DFT results

| Compound | Symmetry | System | Functional | Remark | Result |
|---|---|---|---|---|---|
| monoclinic HfO2 | P21/c | In on Hf's site next to interstitial Li, charge +1, spin 1/2, about C1 symmetry, nucleus: O with 2 Hf at 2.07 to 2.11 Å, 1 In at 2.28 Å and 1 O at 2.33 Å, 2.33 Å from the atom with the most spin | HSE06 | - | net p-electron spin within the atom's projector augmented-wave sphere 0.373 electrons |
| 5-atom palladium cluster on oxygen-covered W(110) (1/2 monolayer, three-fold hollows, 2×1) | - | no reaction with the surface | r2SCAN+rVV10 | this method missed its lab check; a larger cell may hold a lower, longer shape; rests on an intact structure that is metastable against reacting with the surface; the flat form isn't level | energy difference between heaped or upright and flat-lying structures (former minus latter) 0.96 eV |
| amorphous 5:1:6 indium-gallium-zinc oxide | - | O atom (bonded to 2 In, 1 Ga and 1 Zn at 1.84 to 2.33 Å), pristine structure from quench run 5 | HSE06 on r2SCAN geometries | such values missed their lab check; a learned potential made the glass | NQCC C_Q for ¹⁷O 3.99 MHz |
| anatase TiO2 supercell of 16 formula units with 1 Ti replaced by Er and 1 H added interstitially | - | most favorable arrangement found, cell and ions relaxed, space group Pm, axes referred to ideal anatase, a ≤ b | PBEsol | the same calculation in PBEsol on the r2SCAN+rVV10 structure missed its lab check | optical relative permittivity parallel to a 6.38; high-frequency dielectric constant along b 6.51; optical dielectric constant along the c axis 5.95 |
| Al3V | #139 | disorder due to antisite defects, D0₂₂, LRO parameter 0.00 on a scale from 0 (random) to 1 (ordered), ferromagnetic initial moments | LDA on PBEsol geometries | a cell changed shape, which a film might not allow | density of states at the Fermi level 0.62 states/(eV atom); E − E_perfect per atom 0.197 eV atom⁻¹ |
| amorphous oxide of In and Ga in the atomic ratio 1:1 | - | nearest metal to an H on metal at an O vacancy holding one H (charge -1; with two electrons trapped on metals) | HSE06 on r2SCAN geometries | such values missed their lab check; a learned potential made the glass; some sites may ionize in a larger cell; some sites aren't minima in HSE06; some sites include a lasting rearrangement of the glass; most sites are probably less stable than at charge +1 | ⁷¹Ga QCC magnitude (C_Q), avg. of 18 sites where the metal is Ga 20.5 MHz; ⁷¹Ga QCC magnitude (C_Q), min. of 18 sites where the metal is Ga 8.9 MHz; upper end of the range of unsigned ⁷¹Ga quadrupole couplings C_Q at 18 such gallium sites 34.5 MHz; SD (1σ) of absolute ⁷¹Ga C_Q values (18 Ga sites) 8.0 MHz; mean ⁷¹Ga quadrupolar coupling strength C_Q (magnitude) over 14 sites bonded to 3 O and 1 H 21.4 MHz; mean ⁷¹Ga quadrupolar coupling strength C_Q (magnitude) over 4 sites bonded to 4 O and 1 H 17.4 MHz |
| AsGa | - | Hf-on-Ga substitution (Hf_Ga), neutral charge state with 1 unpaired electron | r2SCAN | the force constants are rough; sensitive to a small gap between the defect's levels | radial force constant kr between Hf and each of its 4 nearest As neighbours 8.5 eV/Å² |
| SiO2 (amorphous, surface OH: 4.1 nm⁻²) | - | band of the O-H stretch of hydrogen-bonded OH bonded to Ru and Si (one mode per cell) at the reacting site before the step O-H* + O-Ru(EtCp)* → (O)2Ru* + EtCpH (earlier: Ru(EtCp)(dmpd) binds at O-H and loses dmpd as Hdmpd; dmpd = 2,4-dimethylpentadienyl), simulation cell of 1.5 nm² | r2SCAN+rVV10 | not checked against measurements; one small patch, and a learned potential made the glass | IR band intensity per simulation cell (electric field along the surface normal) 61 km/mol |
| CH3CHNCH3 adsorbed on the Co/Si termination of CoSi2(110) | - | - | rev-vdW-DF2 | this method missed its lab check | energy of adsorption (negative = exothermic) -1.66 eV; formation energy taking CH4(g), NH3(g) and H2(g) as reference states 1.80 eV |
| shorted FeCAP made of (111)-oriented Pca21 Hf0.5Zr0.5O2 and Ru(0001) electrodes | - | 6 cation planes thick, ordered alloy, hcp Ru strained to fit the film, abrupt single-domain model, polarization counted from cubic fluorite, with In in place of all the outermost cations and 1/2 O removed for each outermost cation at its top interface, polarized toward the top interface, planes counted from the interface that the polarization points away from | r2SCAN+rVV10 | not checked against measurements | out-of-plane polar cation–anion displacement in cation layer 1 0.19 Å; out-of-plane polar cation–anion displacement in cation layer 2 0.22 Å; out-of-plane polar cation–anion displacement in cation layer 3 0.21 Å; out-of-plane polar cation–anion displacement in cation layer 4 0.21 Å; out-of-plane polar cation–anion displacement in cation layer 5 0.22 Å |
| (010)-oriented β-Ga2O3 with a hydroxylated surface (terminal OH: 5.8 × 10¹⁴ cm⁻², bridging OH: 5.8 × 10¹⁴ cm⁻²) | - | Cl atom (in AlCl2; bonded to Al, and to Ga of the surface; accepting an H bond from O) of the adsorbed product of the step O-H* + AlCl3 → O-AlCl2* + HCl, at a coverage of 0.73/nm² | HSE06 ΔSCF on r2SCAN+rVV10 geometries | not checked against measurements; the product may have lower forms | EB(Cl 2p3/2) − EB(Cl 2p3/2, Cl bonded to Al in AlCl3 gas) -2.42 eV |
| H-passivated Ge(100)-2×1 surface made up of H–Ge–Ge–H dimers | - | gain peak (mostly the C-H stretch of CH2 bonded to C and N; the lower in wavenumber of 2 such) in the infrared difference spectrum (after less before, reacting groups only, field normal to the surface, 20 cm-1 line width) of the step Ge-H* + Hf(NEtMe)4 → Ge-NEtMe* + HfH(NEtMe)3, simulation cell of 1.3 nm² | r2SCAN+rVV10 | the product may have lower forms | harmonic frequency ω 2886 cm^-1 |
| an extra Ag atom in amorphous Ni55W45 | - | relaxed from the largest voids, mean over sites | PBEsol on r2SCAN geometries | the same calculation in r2SCAN missed its lab check; a learned potential made the glass; other atoms move most in some hops; single hops understate the barrier to diffusion | activation energy of the lowest-barrier elementary jump 1.80 eV |
| Ru(C6H6)(tmm) adsorbed on Ru(0001) precovered with 7.5 NH per nm² | - | 1.59 nm² cell, tmm: trimethylenemethane | rev-vdW-DF2 | this method missed its lab check on clean surfaces; the layer has a lower arrangement that the search missed | energy of adsorption (negative = exothermic) -0.89 eV; adsorption energy difference from the bare surface (positive if weaker) 0.85 eV |
| fluorinated α-Al2O3(0001), with 10.2 F per nm² | - | ligand transfer F* + TiCl4 → Cl* + TiFCl3, which hands Cl to a top Al atom (originally bonded to 2 O and 2 F; already with 1 Cl in place of as many F), 1.37 nm² cell | r2SCAN+rVV10 | the starting surface has a lower form | equilibrium length of the newly formed Cl-Al bond in the optimized product structure 2.23 Å |
| the reaction cyclo[CCHCHCHCH]* → cyclo[CCCHCHCH]* + H* on Hf/N-terminated HfN(100) | - | - | optB88-vdW//rev-vdW-DF2 | not checked against measurements | energy change of the surface reaction, each species adsorbed on its own 0.59 eV |